Formula; Space group; System; Functional; Work function [eV]
Al2B2P3Sb; R3m; (11-20) surface, 5.5 Å film; GGA-PBEsol; 5.07